DFT results

When the SrAg5Se4(100) surface (#71) (8.4 Å thin film) is calculated with r2SCAN, the IP is 4.61 eV.
When the TlInF3(100) surface (#139) (8.6 Å thin film) is calculated with r2SCAN, the IP is 5.82 eV.
We ran HSE06 on the InGaTe2(101) surface (#140) (10.4 Å thin film) and found that its IP is 4.39 eV.
We ran HSE06 on the (0001) surface of hexagonal K3Bi (P63/mmc) (16.3 Å film) and found that its IP is 2.58 eV.
When the Ge4Si(101) surface (#141) (11.8 Å layer with hydrogen surface passivation) is calculated with PBEsol, the IP is 4.34 eV.
We ran HSE12s+SOC on the (10-10) surface of Rb2LiRhBr6 (P-3m1) (12.6 Å film) and found that its IP is 6.53 eV.
We ran r2SCAN on the Cd5SSe4(100) surface (#82) (19.1 Å thin film) and found that its IP is 5.82 eV.
When the AgSbS2(001) surface (#13) (10.8 Å thin film) is calculated with LDA, the IP is 5.60 eV.
When the (001) surface of cotunnite PbCl2 (Pnma) (19.9 Å film) is calculated with TASK, the IP is 7.60 eV.
When the (110) surface of YSc2InN4 (Imma) (9.2 Å film) is calculated with PBEsol, the IP is 3.81 eV.
When the BaIrSbO6(11-20) surface (#149) (8.0 Å thin film) is calculated with BLYP, the IP is 4.98 eV.
We ran HSE06 on the RbNaPb2As2(11-20) surface (#156) (8.5 Å thin film) and found that its IP is 3.50 eV.
We ran HSE06 on the Rb2KRhCl6(11-20) surface (#164) (10.5 Å thin film) and found that its IP is 6.81 eV.
When a 2D form of ScTaO4 (#10) (2-layer) is calculated with HSE06+D3(BJ), the IP is 9.08 eV.
We ran HSE06 on the GeSi4(001) surface (#141) (6.8 Å layer with hydrogen surface passivation) and found that its IP is 5.65 eV.
When a sheet of HfSnPtS6 (P312) (2 layers) is calculated with EV93, the IP is 6.31 eV.